DFT-HSE06 predicts that a substitutional calcium impurity at the gallium site next to a substitutional indium impurity at the gallium site in gallium mononitride (charge 0, spin 1/2, about C1 symmetry, nucleus: Ga with 4 N at 1.92 to 1.95 Å, 1.95 Å from the atom with the most spin) (remark: the isotropic part lacks core polarization) has a ⁶⁹Ga A-tensor eigenvalue of least magnitude of -94.2 MHz, a gallium-69 hyperfine parameter along the principal axis of second-strongest coupling of -96.9 MHz and a principal value of A(⁶⁹Ga) with the greatest magnitude of -99.0 MHz.